First-principles data

Within r²SCAN+U, LaBiMg₁₇O₂₀ [P2₁/m] is found to have a ΔHf of -2.95 eV atom⁻¹. Within r²SCAN+U, TlCu₃Ni₃Ga(P₂O₇)₄ [P1] is found to have a ΔHf of -2.02 eV atom⁻¹. Within DFT-r2SCAN, Ni₃CuSi₈ [Pm3̄m] is found to have a ΔHf of -0.18 eV atom⁻¹. AlReO4 [P2/c] was studied in DFT-r2SCAN, where its ΔHf equals -2.30 eV atom⁻¹. orthorhombic YAlO₃ was studied in SCAN, where its ΔHf equals -3.68 eV atom⁻¹. Measurements on it find a formation enthalpy of -1813.4 kJ/mol (perovskite, 298 K). Cs₈Sn₇PoI₈O₄₈ [C2] was studied in r²SCANh, where its ΔHf equals -1.05 eV atom⁻¹. Within DFT-r2SCAN, TaW₂Co₂NiB₃ [P2₁/c] is found to have a ΔHf of -0.47 eV atom⁻¹. Within DFT-r2SCAN, Y2Ge2SCl [P4/nmm] is found to have a ΔHf of -1.54 eV atom⁻¹. Within DFT-r2SCAN, LuGaF₆ [R3̄] is found to have a ΔHf of -3.62 eV atom⁻¹. Within r²SCAN+U, MnSi₂(P₂O₇)₃ [P2₁/c] is found to have a ΔHf of -2.48 eV atom⁻¹. AlF₃ [P2₁/m] was studied in DFT-r2SCAN, where its ΔHf equals -3.85 eV atom⁻¹. Experimentally, AlF3 (R-3c) has a formation enthalpy of -1510 kJ/mol (298 K). Within DFT-HSE06, K12Zn5GeS12 [P1] is found to have a ΔHf of -1.11 eV atom⁻¹. Nb₆GaC₄ [Cmcm] was studied in DFT-r2SCAN, where its ΔHf equals -0.64 eV atom⁻¹. MoSn₁₆Ge₁₅Si₃₁As [P1] was studied in DFT-r2SCAN, where its ΔHf equals 0.14 eV atom⁻¹. LaNiCu [Pnma] was studied in DFT-r2SCAN, where its ΔHf equals -0.20 eV atom⁻¹. Within r²SCAN+rVV10, Cs₂Ta₂Te₃S₃ [Amm2] is found to have a ΔHf of -1.05 eV atom⁻¹. Within r²SCAN+rVV10, Rb₃LiSi₄ [P2₁3] is found to have a ΔHf of -0.12 eV atom⁻¹. PtTi5O12 [P21212] was studied in DFT-r2SCAN, where its ΔHf equals -2.85 eV atom⁻¹. CsBC₇ [P6₃/mmc] was studied in DFT-PBEsol, where its ΔHf equals -0.12 eV atom⁻¹. Ta3AuC2 [P-3m1] was studied in DFT-r2SCAN, where its ΔHf equals -0.58 eV atom⁻¹. CsAcO2 [P63/mmc] was studied in r²SCAN+rVV10, where its ΔHf equals -2.80 eV atom⁻¹. Within r²SCAN+rVV10, Cu₂HgAl₂Te₅ [C222] is found to have a ΔHf of -0.34 eV atom⁻¹. MgSnS₂ [Pnma] was studied in DFT-r2SCAN, where its ΔHf equals -1.03 eV atom⁻¹. Within rev-vdW-DF2, Sb₃AtI₉Br₅Cl₁₈ [P1] is found to have a ΔHf of -0.45 eV atom⁻¹. Within DFT-r2SCAN, Cs₈LaIr₇O₂₄ [R3̄m] is found to have a ΔHf of -1.37 eV atom⁻¹. In₂Ti₅O₁₂ [C2/m] was studied in DFT-r2SCAN, where its ΔHf equals -2.89 eV atom⁻¹. CuAlS₂ [Pmc2₁] was studied in r²SCAN+rVV10, where its ΔHf equals -0.96 eV atom⁻¹. Within DFT-r2SCAN, SrSc₇As₄S₄ [Cmmm] is found to have a ΔHf of -1.89 eV atom⁻¹. Within DFT-r2SCAN, Ba₅BiMo₄O₈F₂₁ [P1] is found to have a ΔHf of -3.15 eV atom⁻¹. Within r²SCANh, CdBe7Ge7SiN16 [P1] is found to have a ΔHf of -0.72 eV atom⁻¹. Ti2FeCd2 [I4/mmm] was studied in DFT-r2SCAN, where its ΔHf equals -0.09 eV atom⁻¹. Within r²SCAN+rVV10, CaO₂ [I4/mcm] is found to have a ΔHf of -2.12 eV atom⁻¹. In the lab, CaO2 (I4/mmm) shows a formation enthalpy of -652.7 kJ/mol (298 K).